DFT results

According to r²SCAN+rVV10, Pt2S3 in R-3m has a compression modulus of 59 GPa.

According to r²SCAN+rVV10, AgHgAsO4 in Fdd2 has a theoretical VBM–CBM gap of 0.00 eV.

At the strained cells' levels (r²SCAN, without spin-orbit coupling) level, Tl2HgSnTe4 in I-42m shows a deformation potential constant E$_1$ for electrons of 0.9 eV.

According to PBE0, rhombohedral Sr$_2$Zr$_7$O$_{16}$ in R$\bar{3}$ has a theoretical minimum direct band gap of 6.66 eV, a crystallographic density D$_x$ of 5.62 g cm⁻³ and a signed distance to the hull of all other phases (positive above) of -8 meV/atom.

At the r²SCAN+rVV10 level, Sb4Se3S3 in P21/m shows a volume of 26.4 A^3/atom.

According to Boltzmann equation in the hybrid HSE06, with Te's mass set to 32, tetragonal LaTeCl in P4/nmm (temperature: 300, grain: 20, mass of: Te, mass: 32.0) has an average lattice thermal conductivity at 300 K for a grain size of 20 nm (BTE, HSE06, atomic mass of one element changed) of 1.79 W m⁻¹ K⁻¹.

At the r2SCAN level, orthorhombic La$_3$GaO$_6$ in Cmc2$_1$ shows a compression modulus of 124 GPa.

At the r2SCAN level, tetragonal Ba$_4$SnSb (111) in I4$_1$/amd shows a surface energy per unit area of 0.41 J/m^2.

At the r²SCAN+U level, CaCoF6 in R-3 (remark: the magnetic order is undecided) shows a largest atom-resolved magnetic moment of 0.89 Bohr magnetons, a μ_0M_s of 0.11 T and an energy of the lowest non-ferromagnetic order relative to the ferromagnetic state of 0.0 meV per magnetic atom.

At the r2SCAN level, orthorhombic Zr$_3$Mn$_4$Ge$_4$ (011) in Immm shows a surface energy per unit area of 1.60 J/m^2.

At the r2SCAN level, CoCu3Al4 in P4/mmm shows a compression modulus of 147 GPa.

At the r²SCAN+D4 level, rhombohedral Cu$_3$TaSe$_3$S in R3m shows a volume of 21.8 A^3/atom.

According to r²SCAN's bands fitted to HSE06's (with spin-orbit coupling), tetragonal Bi$_2$OSe$_2$ in P4/nmm (temperature: 900, bands: hse06, carriers: holes, doping: 19) has a band gap used in the calculation (HSE06 with spin-orbit coupling) of 0.36 eV.

According to isotropic Eliashberg theory in r²SCAN, monoclinic In$_4$Se$_3$S$_2$ in C2/m has a T$_c$ (isotropic Migdal–Eliashberg) of 1.0 K.

At the r²SCAN+rVV10 level, NiPd2Te2 in Ibam shows a crystallographic density D$_x$ of 9.53 g cm⁻³, a signed distance to the hull of all other phases (positive above) of 3 meV/atom, a cohesive energy E$_c$ of 4.07 eV/atom and a DOS at the Fermi level of 0.54 per eV per atom.

At the HSE06 level, cubic Mo$_3$Zn$_3$N in Fd$\bar{3}$m (remark: without scattering by electrons; metallic, and in good metals electrons carry most of the heat; the lattice part leaves out scattering by electrons, so may be too high) shows a HSE06 lattice thermal conductivity in the a direction at 300 K from the phonon BTE of 10.04 W m⁻¹ K⁻¹, a lattice thermal conductivity along the b axis at 300 K from the Boltzmann transport equation with HSE06 of 10.04 W m⁻¹ K⁻¹, a κ$_L$ along c at 300 K (HSE06, phonon BTE) of 10.04 W m⁻¹ K⁻¹, a HSE06-BTE average κ$_{lat}$ at 300 K with no isotope scattering of 11.09 W m⁻¹ K⁻¹ and a lattice thermal conductivity (LTC) along the highest-LTC direction, HSE06-BTE, 300 K of 10.04 W m⁻¹ K⁻¹.

According to r2SCAN, hexagonal V$_4$GaC$_3$ in P6$_3$/mmc has a modulus of elasticity in shear of 174 GPa and a Young's modulus of elasticity of 420 GPa.

At the r²SCAN+rVV10 level, the (101) surface of Sc3AgO in I4/mcm shows a surface energy per unit area of 1.79 J/m^2.

At the r2SCAN level, monoclinic NbSbO$_5$ in Cc shows a compression modulus of 39 GPa.

At the r2SCAN level, orthorhombic Pd$_2$Ga (013) in Pnma shows an E$_{vac}$ − E$_F$ of 4.73 eV.

At the Boltzmann equation in r²SCAN level, tetragonal AgCu$_2$SbS$_4$ in I$\bar{4}$2m (remark: without scattering by electrons) shows a lattice thermal conductivity anisotropy κ$_{max}$/κ$_{min}$ at 300 K (r2SCAN) of 1.25, a minimum over directions of the r2SCAN lattice thermal conductivity (LTC) at 300 K of 1.30 W m⁻¹ K⁻¹ and an average lattice thermal conductivity at 300 K from the Boltzmann transport equation with r2SCAN of 1.52 W m⁻¹ K⁻¹.

At the PBEsol, Reuss's bound at 300 K level, Ni3In in P63/mmc shows a bulk modulus in the Reuss approximation at 300 K calculated with the PBEsol functional of 164.6 GPa.

At the r2SCAN level, rhombohedral MnTi$_3$Se$_6$ in R$\bar{3}$ shows a crystallographic density D$_x$ of 5.28 g cm⁻³, a signed distance to the hull of all other phases (positive above) of 1 meV/atom and a cohesive energy E$_c$ of 4.51 eV/atom.

At the AMSET without the carriers' screening of phonons (r²SCAN's bands fitted to HSE06's, with spin-orbit coupling) level, TlSe-type TlInTe$_2$ shows an AMSET-calculated hole mobility μ$_h$ at 300 K of 33 cm²/Vs, a maximum p-type power factor at 300 K from AMSET of 2.7 μW/(cm K²), a S (AMSET, p = 10¹⁹ cm⁻³, T = 300 K) of 215 μV K⁻¹, a dimensionless figure of merit at 300 K, optimized over hole concentration, for an assumed phonon thermal conductivity of 0.08, an AMSET hole mobility along the second-best axis at 300 K of 45 cm²/Vs and a 1/τ$_{POP}$ (holes, pure crystal, 300 K) of 130.1 per ps. Experiment gives TlInTe2 (I4/mcm) a hole mobility of 600 cm²/(V s).